Simulation summary

GaInCa2PN [Imm2] by MGGAC => computed band gap Eg 0.00 eV
Mg2ZnNb3 [P4/mmm] by DFT-r2SCAN => computed band gap Eg 0.00 eV
SnPbSSe [R-3m], (10-10)-oriented surface, 6.0 Å film by DFT-r2SCAN => computed band gap Eg 0.93 eV
PtRh, slab model of the (10-11) surface, about 9 Å thick ({533} on the underlying cubic axes) by DFT (LDA) => computed band gap Eg 0.00 eV
HfZnN2 [R-3m], (11-20)-oriented surface, 5.0 Å film by DFT-PBEsol => computed band gap Eg 1.10 eV
GaZn2AuCa [Fmm2] by DFT-PBEsol => computed band gap Eg 0.00 eV
Ni2PtCo3 [P3m1], (11-20)-oriented surface, 7.7 Å film by DFT-PBEsol => computed band gap Eg 0.00 eV
AgCa2N [Cmcm] by optB88-vdW => computed band gap Eg 0.00 eV
In2ZnGeN4 [I-42m], (100)-oriented surface, 4.8 Å film by DFT-PBEsol => computed band gap Eg 0.00 eV
stannite CdCu2GeS4, (100)-oriented surface, 5.5 Å film by DFT-HSE06 => computed band gap Eg 1.70 eV; vs lab value: bulk CdCu2GeS4 (orthorhombic, Pmn21): band gap = 2.05 eV
Mo2SSe2Te [Cm] by r2SCAN+D3(BJ) => computed band gap Eg 0.77 eV
Ga11ScGe6O30 [P1] by r2SCANh => computed band gap Eg 4.31 eV
ZnAg3Y4 [P4/mmm] by DFT-HSE06 => computed band gap Eg 0.00 eV
TiAsS4 [P2/m] by DFT (LDA) => computed band gap Eg 0.00 eV
Fe4Pt2Pd3 [C2/m], (100) surface, 12.0 Å film by DFT-HSE06 => computed band gap Eg 0.00 eV
HfK2H6 [P-62m] by GW (G0W0@HSE06) => computed band gap Eg 6.25 eV